compound & symmetry & system & theory & remark & result & experimental value \\
\hline
Fe13Si2 & P-1 & - & GGA-PBEsol & doubtful: it relaxed to a cell whose proportions differ from the given one's by over 8% & density of states within about 0.4 eV of the Fermi level 0.859 states/eV per atom; spin polarisation near the Fermi level 22.48 %; largest spin moment on one atom 2.305 μB & - \\
In7GaAs5Sb3 & R3m & neutral Ga-on-In antisite (site 1 of 7), 48-atom cell, from the pure elements & r²SCAN & - & defect formation energy 0.16 eV & - \\
Sn3Ag2Au3(10-11) slab & P63/mcm & slab thickness = 11.2 Å & HISS & - & work function 4.54 eV & - \\
Pd5AgPt2Mg4 & C2/m & - & MACE-MPA-0 (machine-learned potential) & - & shear modulus (Hill average) 44.68 GPa; Young's modulus (Hill average) 118.1 GPa; highest zone-centre vibration of the computed cell 263.6 cm⁻¹; energy of mixing from Mg2PtPd3 and Mg2PtAg3 in the Cmmm structure -7.956 meV/atom; Poisson's ratio (Hill average) 0.322; longitudinal speed of sound in a polycrystal 4.193 km/s & - \\
Ga6Mn5 & Immm & - & GGA-PBEsol & - & density of states within about 0.4 eV of the Fermi level 0.671 states/eV per atom; spin polarisation near the Fermi level -36.02 %; shear modulus (Hill average) 47.77 GPa; Young's modulus (Hill average) 127.4 GPa; largest spin moment on one atom 2.457 μB; Poisson's ratio (Hill average) 0.334 & - \\
Sc3AsS2 & P-3m1 & P(As), substitution level 1/4 & LDA & - & density of states within about 0.4 eV of the Fermi level 0.458 states/eV per atom & - \\
BiSn2Ga2(101) slab & I4/mmm & slab thickness = 3.8 Å & TASK & - & work function 4.13 eV & - \\
SrZrO3 & Pnma & Ta substituting for Zr, 1 in 8 & GGA-PBEsol & doubtful & net spin moment of the cell 0.253 μB; largest spin moment on one atom 0.042 μB & - \\
HfTe2Cl2(110) slab & C2/m & slab thickness = 10.7 Å & r²SCAN & - & calculated band gap 0.00 eV & - \\
4H-metallic silver(11-20) slab & - & slab thickness = 7.2 Å & SCC-DFTB (tight binding) & - & surface energy 1.24 J/m2 & Ag (Fm-3m): mean surface energy = 1.14 J/m² (crystal-vapour) \\
wurtzite beryllium monoxide & P63mc & Ni(Be), substitution level 1/36 & r²SCAN & - & net spin moment of the cell 2 μB; largest spin moment on one atom 1.555 μB & - \\
SbGaTe3 & P21/m & sheet, 1L nanosheet & r²SCAN & - & electron affinity 4.49 eV & - \\
ordered ScTe0.5S0.5 & P63/mmc & neutral O(i), 32-atom cell, μi = μi(pure element) & MS-PBEl & doubtful: it includes the strain energy of another functional's geometry & defect formation energy -2.63 eV & - \\
Ag4Pd5Mg & P4/mmm & - & GGA-PBEsol & - & density of states within about 0.2 eV of the Fermi level 0.289 states/eV per atom & - \\
Ca2RhZn3 & P63/mmc & - & r²SCAN & - & lattice constant a 5.371 Å; lattice constant c 8.961 Å; density 5.625 g/cm³; mean distance to the nearest neighbour 2.795 Å; shortest distance between two atoms 2.600 Å & - \\
ordered In0.5Ga0.375Al0.125Se & P-42m & neutral V(Se) (next to 1 Al and 1 Ga), 32-atom cell, μi = μi(pure element) & GGA-PBEsol & - & defect formation energy 2.26 eV & - \\
CoNb2TiHf3Sb2 & Amm2 & - & HSE & - & calculated band gap 0.00 eV & - \\
caesium magnesium bromide (CsMgBr3) & P63/mmc & (10-10) surface, slab thickness = 13.1 Å & PBEsol+D3(BJ) & - & electron affinity 1.13 eV & - \\
In2Ag3La(10-10) slab & P63/mmc & slab thickness = 12.4 Å & GGA-PBEsol & doubtful & density of states within about 0.2 eV of the Fermi level 0.493 states/eV per atom & - \\
Sn3Si8C3 & Cm & Ga(Sn) (site 2 of 3), substitution level 1/9 & GGA-PBEsol & doubtful: the cells may differ in a second way, such as a distortion that only some of them made, so their differences needn't come from the stated change & lattice constant a 5.895 Å; lattice constant b 3.411 Å; lattice constant c 24.71 Å; mean distance from the doped site to its nearest neighbour 2.673 Å; change in volume per atom -1.208 % & - \\
CoFeTe4 & P2/m & sheet, number of layers: 2 & HSE & - & work function 5.03 eV & - \\
Sn2AuPd3Sb6 & R-3 & Cd(Pd), substitution level 1/6 & SevenNet-l3i5 (machine-learned potential) & - & substitution energy 1.34 eV & - \\
Bi2Si3O9 & P63/m & Rh(Bi), substitution level 1/4 & HSE & - & substitution energy 3.24 eV & - \\
stannous sulfide (SnS) & P4/nmm & (001) surface, slab thickness = 11.8 Å & LDA & - & ionization energy 4.56 eV & SnS (Pnma): ionisation energy = 4.71 eV (single crystal, 300 K, XPS) \\
Ta3V3O13 & Cm & N substituting for O (site 12 of 13), 1 in 26 & sX-LDA & doubtful: the cells may differ in a second way, such as a distortion that only some of them made, so their differences needn't come from the stated change & calculated widest gap near the Fermi level 2.836 eV; calculated gap between filled and empty levels 2.836 eV & - \\
HfY2P3 & P-3m1 & Sr(Y), substitution level 1/8 & r²SCAN & - & density of states within about 0.4 eV of the Fermi level 0.213 states/eV per atom & - \\
L12 Pt3Zr(111) slab & - & slab thickness = 9.2 Å & HSE12 & doubtful & density of states within about 0.2 eV of the Fermi level 0.351 states/eV per atom & - \\
FeCo4Ni & P3m1 & (11-20) surface, 6.1 Å film & HSE12 & - & calculated band gap 0.00 eV & - \\
Mo3TiS2Te6 & Pm & Bi(Mo) (next to 2 S and 4 Te), substitution level 1/6 & rVV10 & - & lattice constant a 6.230 Å; lattice constant b 3.601 Å; lattice constant c 14.21 Å; mean distance from the doped site to its 6 nearest neighbours 3.026 Å; change in volume per atom 5.506 % & - \\
MnAsS4 & - & Si substituting for As in a sheet, 1 in 6 & r²SCAN & - & lattice constant a 3.390 Å; lattice constant b 5.920 Å; height between the outermost atoms 2.729 Å; mean distance from the doped site to its 6 nearest neighbours 2.311 Å; change in area per atom -0.750 % & - \\
In4CuNi(101) slab & P4/mmm & slab thickness = 7.1 Å & HSE & - & work function 4.08 eV & - \\
IrRh7 & Fm-3m & neutral Ir vacancy, 32-atom cell, Rh-rich & r2SCAN+D3(BJ) & - & defect formation energy 1.84 eV & - \\